DFT results

- cubic perovskite potassium trifluorocuprate(II), Cl dopant on a F site, Cl doping level: 4.17%: PBEsol mean density of states in a window of roughly ±0.4 eV centred on EF 0.328 states/eV per atom
- half-Heusler RhThSb, (110) slab, 4.7 Å thick: TASK E_vac − E_VBM 3.08 eV
- SnZnNbTi in Pmmm, neutral Sn-on-Ti antisite, 32-atom supercell, referenced to the pure elements: PBEsol formation energy 1.53 eV
- AlTaTiN in P-6m2: r2SCAN+SOC mean density of states in a window of roughly ±0.2 eV centred on EF 0.388 states/eV per atom